First-principles data

## a-SiO₂/a-InGaZnO₄ stack, O atom (bonded to 1 Si at 1.64 Å and 2 In at 2.13 to 2.34 Å; 2.8 Å from the defect's centre; 0.1 Å into the amorphous SiO2 from the interface) at an O vacancy with added NH (charge 0; 1.6 Å into the amorphous InGaZnO4 from the interface) in a stack
PBEsol ΔSCF on HSE06 geometries results
remark: atoms' shifts narrowly missed their lab check; one small model of the interface; includes this model's interface dipole
O 1s core-level shift with respect to the mean binding energy in the interior of a-InGaZnO₄ without the defect: 0.82 eV
O 1s core-level shift in the initial-state approximation, relative to the average for atoms inside the amorphous InGaZnO₄ in the absence of the defect: 0.18 eV
final-state shift ΔE_FS(O 1s) vs. the mean line inside a-InGaZnO₄ without the defect: 0.64 eV

## CH3 adsorbed on Si-terminated PtSi(011) (axes b < a < c) precovered with 4.4 PF3 per nm², surface cell area 1.58 nm²
rev-vdW-DF2 results
remark: this method missed its lab check on clean surfaces; the layer rearranges into a lower form than its reference; an adsorbed state may be short-lived; the search may have missed a lower arrangement of the layer
surface binding energy of the adsorbate, E_b (negative if bound): -2.85 eV
ΔE_ads relative to the clean surface (positive = weaker adsorption): 0.18 eV